{"compound": "LiCaBiSe3", "space_group": "Cm", "method": "r2SCAN+rVV10", "theoretical density [g/cm3]": 5.50, "E_hull (compound itself excluded from the hull) [meV per atom]": 25, "E_coh [eV atom⁻¹]": 3.72}
{"compound": "Rb2PbO3", "space_group": "Cmc21", "method": "a calculation of effective masses (r2SCAN on HSE06's structure, without spin-orbit coupling)", "lowest hole effective mass in any crystal direction [m_0]": 1.85, "VB1–VB2 splitting at the VBM [eV]": 0.05, "smallest splitting between the lowest and next conduction bands near the conduction band minimum [eV]": 2.03, "smallest separation ΔE_min to the next band for near-edge hole states [eV]": 0.00}
{"compound": "SnPo", "space_group": "P-3m1", "method": "r2SCAN+rVV10", "E_f [eV atom⁻¹]": -0.12}
{"compound": "KRhBi", "space_group": "P4/nmm, tetragonal", "method": "DFT-r2SCAN", "volume per atom [A^3/atom]": 33.0}